Computed values

We ran r²SCAN+DMFT at 600 K with a U on the anions, paramagnetic, at long wavelengths on LiAlCr2V2O8 in Imm2, #44 (double counting: following, kelvin: 600, wavelength: 633) and found that its long-wavelength refractive index from DMFT is 1.91.
We ran r²SCAN+rVV10 on lead gallium sulfide (PbGa2S4) in Fddd, #70 and found that its volume is 23 Å³/atom.
When the (11-20) surface plane of hafnium arsenide (Hf5As4) in P6_3/mcm, #193 is calculated with r²SCAN, the vacuum work function is 4.1 eV.
We ran r²SCAN+rVV10 on Li2MgGeSe4 in I-42m, #121 and found that its crystal density is 3.74 g/cm³, its decomposition energy (negative if stable) is 9 meV/atom and its cohesive energy E_c is 3.52 eV/atom. When Li2MgGeSe4 (orthorhombic) is measured, the density is 3.686 g/cm³ (single crystal, 153 K, calculated from X-ray cell).
When CaY2PN4F in I4/mcm, #140 is calculated with r²SCAN, the magnetic moment is 0.0 μ_B/atom.
We ran the study of a defect (r²SCAN+rVV10, against HSE06's band edges, with one trapped carrier's self-interaction removed) on the Sb_Te defect in MgTe2O5 in Pbcn, #60 and found that its dopant E_form (mid-gap Fermi level) is 0.65 eV.
We ran HSE06 with spin-orbit coupling on Bi2Se2S in R-3m, #166 and found that its minimum direct gap minus fundamental gap from HSE06 with spin-orbit coupling is 0.00 eV and its HSE06 energy gap without minus with spin-orbit interaction is 0.65 eV.
We ran r²SCAN on titanium tantalum gallium carbide (Ti4Ta2Ga3C4) in P-6m2, #187 and found that its formation energy from the elements is -0.8 eV/atom.
When Sc3ZrC2NH2 in R3m, #160 is calculated with r²SCAN (remark: with most of the surface rearranged), the Wulff-shape surface energy Σγ_hkl A_hkl/ΣA_hkl is 0.95 J m⁻², the fractional area of the dominant set of symmetry-equivalent faces on the Wulff polyhedron is 51 %, the flatness of the equilibrium crystal habit is 2.51, the elongation of the equilibrium crystal habit is 1, the sphericity of the equilibrium crystal shape is 0.74 and the ΔE_f (5 nm particle) is -0.981 eV/atom.
When AlSeF7 in P-1, #2 is calculated with rev-vdW-DF2, the magnetic moment is 0.0 μ_B/atom.
We ran r²SCAN on the (100) surface plane of intermetallic Fe2Pt3Al in C2/m, #12 and found that its specific surface energy is 2.1 J m⁻².
We ran r²SCAN on intermetallic Zr6AlSn in P-6m2, #187 and found that its volume is 22 Å³/atom.